r2SCAN+DMFT at 600 K, paramagnetic gives SrMo8O12 in #128 (double counting: following, bands: r2scan, kelvin: 600) a PM-state E_gap (DMFT) of 0.0 eV, a mass renormalisation factor within DMFT of 1.16, an electronic specific heat coefficient γ per formula unit from dynamical mean-field theory of 21.5 mJ/(mol K²), a DMFT long-time local moment along one axis in the paramagnetic state, maximum over sites of 0.16 μB and a largest equal-time local moment along one axis in DMFT of 1.68 μB. DFT (r2SCAN) gives Ba2NiThO6 in #12 a formation energy from the elements of -2.75 eV per atom. r2SCAN+rVV10 gives Y2ZrN2S2 in #13 a magnetic moment per atom of 0.00 μB/atom. r2SCAN+rVV10 predicts that Nb2VSe8S in P21/m has a mean atomic volume of 21.1 A^3/atom. r2SCAN+U predicts that Ba4Mo2TcO12 in P63mc has an energy lowering from the most stable collinear to a spiral spin structure of 5.4 meV per magnetic atom, a spin-spiral wavelength λ of 9 Å, a departure from collinearity between the closest mutually rotated neighbouring moments in the spiral of 60 deg and a spin rotation per unit length along the spiral propagation direction of 418 ° per nm. r2SCAN+U+rVV10 gives LaFeSnO5 in #14 a mean atomic volume of 14.7 A^3/atom. r2SCAN+rVV10 gives Y2Co2Se5 in C2/c a maximum local magnetic moment of 2.27 μB, a magnetization of 0.00 T and a FM stabilisation energy against the most favourable competing order of -74 meV per magnetic atom. r2SCAN+U predicts that La2FeVO6 in #2 has a shear modulus of 56 GPa and an elastic modulus of 150 GPa. PBEsol+DMFT at 600 K with a fixed double counting, paramagnetic gives V6SbP in #53 a PM-state E_gap (DMFT) of 0.0 eV, a mass renormalisation factor within DMFT of 1.30, an electronic specific heat coefficient γ per formula unit from dynamical mean-field theory of 12.1 mJ/(mol K²), a largest equal-time local moment along one axis in DMFT of 1.88 μB and a DMFT long-time local moment along one axis in the paramagnetic state, maximum over sites of 0.20 μB. DFT (r2SCAN) predicts that WMn3Al4Si4 in #129 has a magnetic moment per atom of 0.00 μB/atom. DFT (r2SCAN) gives Y2HfSi in #57 a formation energy from the elements of -0.49 eV per atom. DFT (r2SCAN) gives LaHf4Mo2 in #71 a formation energy from the elements of 0.13 eV per atom. DFT (r2SCAN) predicts that the (401) surface of NiTi6N7 in C2/m has a WF of 3.15 eV. r2SCAN+rVV10 gives Bi2PoTe2 in #11 a formation energy from the elements of -0.24 eV per atom. DFT-PBEsol gives Ca3La2Fe2Nb2As2N6S in #139 a compression modulus of 102 GPa. DFT (r2SCAN) gives the (20-3) surface plane of V2Fe2C3 in #12 a WF of 4.49 eV.